Simulation summary

NiCuAl6 in No. 187, at 12 GPa
functional: LDA
density of states within about 0.2 eV of the Fermi level: 0.453 states/eV per atom

Ba2TaIrO6 in P4/mmm, +4.5% biaxial strain in the (001) plane, other dimensions held
functional: LDA
density of states within about 0.2 eV of the Fermi level: 0.440 states/eV per atom
energy relative to the unstrained cell: 70.50 meV/atom
mean in-plane stress, positive in tension: 16.61 GPa

TiMoAlC in P-6m2
functional: PBE
density of states within about 0.2 eV of the Fermi level: 0.514 states/eV per atom

L12 Co3Pt, at 10 GPa
functional: LDA
density of states within about 0.2 eV of the Fermi level: 1.288 states/eV per atom
mean Fermi velocity: 3.249 10⁵ m/s
spin polarisation near the Fermi level: -46.29 %
largest spin moment on one atom: 1.598 μB

TaGe in No. 119, on the lattice of GaGe
functional: PBE
density of states within about 0.2 eV of the Fermi level: 0.640 states/eV per atom

BiP3Se2Te4 in No. 44
functional: r²SCAN
density of states within about 0.2 eV of the Fermi level: 0.510 states/eV per atom

InGaAsCl in No. 156
functional: r²SCAN
density of states within about 0.2 eV of the Fermi level: 0.230 states/eV per atom

NiPd in P63/mmc
functional: r²SCAN
density of states within about 0.2 eV of the Fermi level: 1.458 states/eV per atom
mean Fermi velocity: 2.618 10⁵ m/s
spin polarisation near the Fermi level: -80.48 %
largest spin moment on one atom: 0.989 μB

Sn4S5Te2Se, two-dimensional crystal, -0.5% biaxial strain in its plane
functional: LDA
density of states within about 0.2 eV of the Fermi level: 0.173 states/eV per atom
energy relative to the unstrained cell: 0.477 meV/atom
mean in-plane stress, positive in tension: -0.403 N/m

PbGeBiAs in No. 160
functional: rev-vdW-DF2
density of states within about 0.2 eV of the Fermi level: 0.356 states/eV per atom
mean Fermi velocity: 9.769 10⁵ m/s

SnMoTe4 in No. 156, at 4 GPa
functional: rev-vdW-DF2
density of states within about 0.2 eV of the Fermi level: 0.636 states/eV per atom

Fe3PtNi3 in No. 160, +2.4% biaxial strain in the (0001) plane
functional: PBE
density of states within about 0.2 eV of the Fermi level: 1.066 states/eV per atom
spin polarisation near the Fermi level: -68.25 %
largest spin moment on one atom: 2.827 μB
mean in-plane stress, positive in tension: 6.566 GPa